Computed values

WC gives HfZrMo4 [F-43m] an atomic volume of 17.7 A^3/atom.
PBEsol+DMFT gives V3Mn2Pd [P4/mmm] a maximum PM-phase persistent d-shell moment of 0.256 μB, a maximum instantaneous local moment of a d shell of 1.927 μB and a quasiparticle mass enhancement factor m*/mb of 1.304.
GGA-PBEsol predicts that Ag2Ga2GeO6 [C2/m] (at a pressure of 6 GPa) has an atomic volume of 12.0 A^3/atom.
DFT-LDA predicts that Ba2Zn4Al2SiGe [Amm2] has a calculated band gap of 0.00 eV.